DFT results

| Crystal | Case | Method | Remark | Result |
|---|---|---|---|---|
| clean rutile SnO2(110) | ordered monolayer of the sulfonic acid C18H38O3S (R-SO3H → RSO3* + H*, R = octadecyl, H* on a surface anion), 4.66 molecules per nm², 2 per cell | rev-vdW-DF2 | sensitive to the slab's thickness; not every molecule is bonded to the surface | N_gauche in the tails 0 per cell; mean molecule–substrate bond count 1 per molecule; avg. bond length, adsorbate O to substrate Sn 2.16 Å |
| (111) face of bare nickel | ordered monolayer of the sulfonic acid C8H18O3S (R-SO3H → RSO3* + ½ H2, R = octyl), 3.85 molecules per nm², 1 per cell | rev-vdW-DF2 | - | N_gauche in the tails 0 per cell; mean molecule–substrate bond count 2 per molecule; avg. bond length, adsorbate O to substrate Ni 1.96 Å |
| bare tetragonal SrTiO3(001), TiO2-ended | ordered monolayer of the alcohol C4H10O (R-OH → RO* + H*, R = butyl, H* on a surface anion), 3.3 molecules per nm², 1 per cell | rev-vdW-DF2 | - | N_gauche in the tails 0 per cell; mean molecule–substrate bond count 1 per molecule; adsorbate–surface O–Ti bond length 1.83 Å |
| bare Pt(111) | ordered monolayer of the amine C18H39N (R-NH2 → RNH2*, R = octadecyl), 3.75 molecules per nm², 1 per cell | rev-vdW-DF2 | - | N_gauche in the tails 0 per cell; mean molecule–substrate bond count 1 per molecule; adsorbate–surface N–Pt bond length 2.15 Å |
| bare wurtzite ZnO(10-10) | ordered monolayer of the amine C18H39N (R-NH2 → RNH2*, R = octadecyl), 2.98 molecules per nm², 1 per cell | rev-vdW-DF2 | - | N_gauche in the tails 0 per cell; mean molecule–substrate bond count 1 per molecule; adsorbate–surface N–Zn bond length 2.06 Å |
| (110) face of bare tantalum | ordered monolayer of the thiol C11H22S (R-SH → RS* + ½ H2, R = undec-10-enyl), 3.72 molecules per nm², 2 per cell | rev-vdW-DF2 | - | N_gauche in the tails 0 per cell; mean molecule–substrate bond count 4 per molecule; avg. bond length, adsorbate S to substrate Ta 2.60 Å |
| uncovered (0001) surface of the hexagonal phase of La2O3 | ordered monolayer of the sulfonic acid C12H26O3S (R-SO3H → RSO3* + H*, R = dodecyl, H* on a surface anion), 3.74 molecules per nm², 2 per cell | rev-vdW-DF2 | includes a rearrangement of the surface | N_gauche in the tails 0 per cell; mean molecule–substrate bond count 4.5 per molecule; avg. bond length, adsorbate O to substrate La 2.85 Å |
| bare CoSi2(111), ending in a Si-Co-Si trilayer | ordered monolayer of the thiol C10H5F17S (R-SH → RS* + ½ H2, R = 1H,1H,2H,2H-perfluorodecyl), 2.34 molecules per nm², 2 per cell | rev-vdW-DF2 | - | N_gauche in the tails 0 per cell; mean molecule–substrate bond count 2 per molecule; avg. bond length, adsorbate S to substrate Si 2.21 Å; avg. bond length, adsorbate S to substrate Co 2.31 Å |
| (111) face of bare rhodium | ordered monolayer of the phosphonic acid C4H11O3P (R-PO(OH)2 → RPO3H* + ½ H2, R = butyl), 4.6 molecules per nm², 2 per cell | rev-vdW-DF2 | - | N_gauche in the tails 0 per cell; mean molecule–substrate bond count 2 per molecule; avg. bond length, adsorbate O to substrate Rh 2.12 Å |
| (111) face of bare aluminum | ordered monolayer of the phosphonic acid C6H6F9O3P (R-PO(OH)2 → RPO3H* + ½ H2, R = 1H,1H,2H,2H-perfluorohexyl), 3.63 molecules per nm², 1 per cell | rev-vdW-DF2 | - | N_gauche in the tails 0 per cell; mean molecule–substrate bond count 2 per molecule; avg. bond length, adsorbate O to substrate Al 1.93 Å |